Computed values

rev-vdW-DF2 predicts that RuCl₂(CO)₂(ads) on I-precovered Ru(0001) with an I areal density of 4.9 × 10^14 cm⁻² (simulation cell of 1.02 nm² in the surface plane) has a shortest bond from adsorbate Ru to surface Ru of 2.94 Å, a nearest surface Ru distance from adsorbate Cl of 2.40 Å, a longest ruthenium-carbon bond length in the adsorbate of 1.89 Å, a C–O bond length in the adsorbate of 1.16 Å and a longest ruthenium-chlorine bond length in the adsorbate of 2.40 Å.